Computed values

We ran DFT (r2SCAN) on Mg3SSeTe (Cm, no. 8) and found that its static ε_r is 7.0.

We ran DFT (r2SCAN) on TaScO4 (C2/c, no. 15) and found that its static ε_r is 26.4.

We ran DFT (PBEsol) on Ca2Sr2BaO5 (C2/m, no. 12) and found that its static ε_r is 30.9.

When CaGeO3 perovskite (Pnma, no. 62) is calculated with r2SCAN+D3(BJ), the static ε_r is 17.4. In the lab, CaGeO3 (Pnma) shows a static permittivity of 25 (perovskite, approximate, decompressed high-pressure phase, infrared reflectivity).

We ran DFT (PBEsol) on TlLi2AsCl6 (R-3, no. 148) and found that its static ε_r is 18.6.

When LaAuO2 (R-3m, no. 166) (cell parameters taken from AgLaO2) is calculated with DFT (r2SCAN), the static ε_r is 12.6.

When GaInO3 (Pcca, no. 54) is calculated with DFT (PBEsol) (remark: doubtful), the static ε_r is 38.3.

When MgCd3Se2Te2 (Cmm2) is calculated with DFT (PBEsol) (remark: doubtful), the static ε_r is 10.7.